DFT results

* Na$_{2}$Li$_{2}$SeTe (P4mm, No. 99): WC (remark: doubtful: it includes the strain energy of another functional's geometry) formation enthalpy -1.07 eV/atom
* FeGaAl (I4mm, No. 107): PET-OMat-S (machine-learned potential) formation enthalpy -0.21 eV/atom
* Ag$_{2}$CuAu$_{9}$ (C2/m, No. 12): PET-OMat-S (machine-learned potential) formation enthalpy -0.04 eV/atom
* CoRh (Pnma, No. 62): GGA-PBEsol formation enthalpy 0.06 eV/atom
* Np2Rh2In (P4/mbm): PET-OMat-S (machine-learned potential) formation enthalpy -0.31 eV/atom
* Cd$_{4}$Sb$_{2}$Te (I4/mmm, No. 139): GGA-PBEsol formation enthalpy 0.31 eV/atom
* Cr$_{2}$Co$_{8}$In$_{5}$Ga (I4/mmm, No. 139): GGA-PBEsol formation enthalpy 0.08 eV/atom
* CsTlHg2Sb2 (P-3m1): MACE-MPA-0 (machine-learned potential) formation enthalpy -0.19 eV/atom
* Hf$_{5}$ZrAlAs$_{2}$ (Amm2, No. 38): r²SCAN formation enthalpy -0.71 eV/atom
* Mn$_{3}$Fe$_{3}$Co$_{2}$Ni$_{2}$ (P4mm, No. 99): GGA-PBEsol (remark: doubtful) formation enthalpy 0.02 eV/atom
* CdAsP (C2, No. 5): PET-MAD-S 1.6 (machine-learned potential) (remark: doubtful: it relaxed to a cell whose proportions differ from the given one's by over 8%) formation enthalpy 0.12 eV/atom
* Ni$_{3}$Ga (Fm$\bar{3}$m, No. 225): LDA formation enthalpy -0.28 eV/atom
* Fe$_{2}$Ni$_{9}$Si (P4/mmm, No. 123): r²SCAN formation enthalpy -0.22 eV/atom
* Ir3Rh5 (P4/mmm): HSE (remark: doubtful: it includes the strain energy of another functional's geometry) formation enthalpy -0.03 eV/atom
* BaHfV$_{2}$O$_{8}$ (P$\bar{3}$m1, No. 164): r²SCAN formation enthalpy -3.16 eV/atom
* Sc2InAuSe4 (P2/m): PET-MAD-S 1.6 (machine-learned potential) formation enthalpy -1.14 eV/atom
* NiCu3Al3 (R3m): MACE-MPA-0 (machine-learned potential) formation enthalpy -0.09 eV/atom
* NTe (Cmcm, No. 63), relaxed from P21/c: MACE-MPA-0 (machine-learned potential) (remark: doubtful: it includes the strain energy of another functional's geometry) formation enthalpy 0.87 eV/atom
* FeIr$_{3}$ (I4/mmm, No. 139): r2SCAN+rVV10 formation enthalpy -0.09 eV/atom
* La$_{2}$Rh$_{4}$CoAs$_{3}$ (P$\bar{4}$m2, No. 115): r²SCAN formation enthalpy -0.94 eV/atom
* FeRh$_{2}$In$_{3}$ (P4/mmm, No. 123): HSE (remark: not the ground state) formation enthalpy -0.35 eV/atom
* NaBe$_{4}$As$_{3}$ (R$\bar{3}$m, No. 166): SCAN (remark: doubtful: it includes the strain energy of another functional's geometry) formation enthalpy -0.29 eV/atom
* Au4AgSn (C2/m): MS1 (remark: doubtful: it includes the strain energy of another functional's geometry) formation enthalpy -0.08 eV/atom
* KBaSb (P$\bar{6}$2m, No. 189): PET-OMat-S (machine-learned potential) formation enthalpy -0.75 eV/atom